First-principles data

Within DFT-r2SCAN, Ti3Ir4Al8 intermetallic (space group Fm-3m) is found to have a mean Bader effective charge QB of Ti of 1.37 e, a mean Bader effective charge QB of Ir of -4.78 e and a mean Bader effective charge QB of Al of 1.88 e. Within r2SCAN+rVV10, C16H13BrN2O5Pd (space group P-1) is found to have an EFG Vzz (Br) of 23.2 ×10²¹ V/m², an EFG asymmetry parameter η at the Br site of 0.47, an absolute value of the nuclear quadrupole coupling constant of bromine of 173 MHz and a highest pure quadrupole resonance frequency of bromine of 89.6 MHz. Within DFT-r2SCAN, SrCoN3 (space group C2/m) is found to have a bulk modulus of 52 GPa. Within r2SCAN+rVV10, the barium copper antimonide BaCuSb (space group P6_3/mmc) is found to have an EFG Vzz (Ba) of -4.14 ×10²¹ V/m², an EFG asymmetry parameter η at the Ba site of 0.00, an absolute value of the nuclear quadrupole coupling constant of barium of 23.6 MHz, a highest pure quadrupole resonance frequency of barium of 11.8 MHz, an EFG Vzz (Cu) of 9.07 ×10²¹ V/m² and an EFG asymmetry parameter η at the Cu site of 0.00. Pd2Pt2Sn (space group C2/m) was studied in DFT-r2SCAN, where its electron occupation of the 4d subshell per palladium atom equals 9.3, its occupied Pd 4d band center relative to the Fermi level equals -2.88 eV, its electron occupation of the 5d subshell per platinum atom equals 9.1, its occupied Pt 5d band center relative to the Fermi level equals -3.12 eV, its electron occupation of the 5s subshell per tin atom equals 1.3 and its occupied Sn 5s band center relative to the Fermi level equals -8.67 eV. Within DFT-r2SCAN, the hafnium rhodium phosphide HfRh2P2 (space group P-3m1) is found to have an imaginary part of the interband dielectric function at 0.5 eV of 56, an imaginary part of the interband dielectric function at 0.75 eV of 29, an imaginary part of the interband dielectric function at 1 eV of 22, an imaginary part of the interband dielectric function at 1.25 eV of 18, an imaginary part of the interband dielectric function at 1.5 eV of 21 and an imaginary part of the interband dielectric function at 2 eV of 13. SrLaNiTaO6 (space group Cm) was studied in r2SCAN+U, where its energy above the convex hull equals 16 meV atom⁻¹, its calculated density equals 7.40 g/cc and its formation energy with SOC equals -3.089 eV/atom. Within r2SCAN+rVV10, BiTeI (space group P63mc) is found to have a VBM-referenced center of mass of the occupied Te 5p partial DOS of -1.91 eV, an electron occupation of the 5p subshell per iodine atom of 5.3 and a VBM-referenced center of mass of the occupied I 5p partial DOS of -2.05 eV.